Simulation summary

crystal, space group, system, functional, remark, result
BaSb2B2O7, "R32, #155", Sb_Ba, HSE, further charges may be stable, ε(+1/0) − Ev 2.85 eV; donor ionization energy (+1/0) 0.73 eV
CdPtGeO5, "C2/c, #15", In_Cd, HSE, further charges may be stable, ε(+1/-1) − Ev 1.73 eV; Ec − ε(+1/-1) 0.63 eV
CaF2, "Fm-3m, #225", La_Ca–V_F center, PBE0, La_Ca–v_F(+2) is lower with its parts further apart, ε(+2/+1) − Ev 7.06 eV
LaY3O6, "C2, #5", "La_Y, 4c site (0.24, 0.28, 0.74)", DD-RSH-CAM, -, acceptor ionization energy (0/-1) 5.86 eV; Ec − ε(0/-1) 0.69 eV
AgZn2InTe4, "I-42m, #121", In_Zn, HSE, further charges may be stable, ε(+1/0) − Ev 1.52 eV; donor ionization energy (+1/0) 0.01 eV
InAsS4, "I-4, #82", Mo_As, DD-RSH-CAM, -, ε(+1/0) − Ev 1.42 eV; donor ionization energy (+1/0) 2.15 eV; acceptor ionization energy (0/-1) 2.54 eV; Ec − ε(0/-1) 1.03 eV
ordered CaHf0.5Zr0.5O3, "P21/c, #14", H_i, HSE, further charges may be stable, ε(+1/-1) − Ev 4.41 eV; Ec − ε(+1/-1) 1.44 eV
Zn5SeS4, I-4m2, "S vacancy, site 4f at 0 0.5 0.65", DD-RSH-CAM, -, ε(+2/0) − Ev 1.86 eV; Ec − ε(+2/0) 1.84 eV; acceptor ionization energy (0/-1) 3.20 eV; Ec − ε(0/-1) 0.51 eV; ε(-1/-2) − Ev 3.46 eV; Ec − ε(-1/-2) 0.25 eV